HfZrO4 (Pc, monoclinic), nearest-neighbor Ti_Hf–La_Hf pair, polar orthorhombic phase, Hf and Zr in alternate (001) planes, charge 0, spin 1/2, about C1 symmetry, nucleus: Zr with 7 O at 2.03 to 2.29 Å, 2.26 Å from the atom with the most spin
functional: r2SCAN on HSE06 geometries
remark: hardly checked against measurements for such a metal; a lower, rearranged state exists; the isotropic part is numerically unsure by about 3 MHz; the isotropic part lacks core polarization; in a test radical the isotropic part was over 25% off the all-electron value
isotropic ⁹¹Zr hyperfine coupling a: 5.83 MHz

baddeleyite (ZrO2), point defect Os_Zr, charge +3, spin 1/2, about C1 symmetry, nucleus: Zr with 7 O at 2.04 to 2.30 Å, 3.48 Å from the atom with the most spin
functional: PBEsol on HSE06 geometries
remark: hardly checked against measurements for such a metal; the isotropic part is numerically unsure by about 3 MHz; the isotropic part lacks core polarization
isotropic ⁹¹Zr hyperfine coupling a: -12.7 MHz